DFT results

With DFT-r2SCAN, we obtain for a freestanding 0.63 nm (110) film of cubic RuAl (Pm-3m) (3 atomic layers, with 7.9 F atoms/nm² adsorbed in an ordered layer on the top face) (remark: not checked against measurements) a fluorine adsorption energy ΔE_ads per adatom (referenced to ½ F2, negative if favorable, without zero-point correction) of -3.75 eV.